Computed values

TiMoCoAl in Pmmm (+1.5% biaxial strain in the (010) plane) was studied in DFT-PBE, where its lowest zone-centre optic mode frequency (negative when imaginary) equals 113.3 1/cm.
Within DFT-PBEsol, Bi2RuAlO6 in P4/mmm (on the lattice of Bi2RuTiO6) is found to have an average nearest-neighbor distance ⟨dNN⟩ of 2.095 Å and an average Al-site bond length (6 nearest neighbors) of 1.926 Å.